First-principles data

crystal  case  method  remark  mean NN distance d_NN of Te [Å]  distance from Te to its closest neighboring atom [Å]  d_max(Te–NN) [Å]  displacement of the Te atom from its ideal lattice site [Å]  average first-shell distance around the replaced atom in the undoped lattice [Å]  calculated lattice-strain component of ΔE_g upon doping [eV]
tellurium-doped diamond (Fd-3m, 3.12% of C sites substituted, 5.5×10²¹ cm⁻³)  periodic doping, neutral charge state, lattice vectors held at pristine r2SCAN values, 3m symmetry at the dopant  DFT (r2SCAN)  not checked against measurements; another form is close in energy, and other methods may prefer it  1.918  1.904  1.960  0.21  1.541  -0.248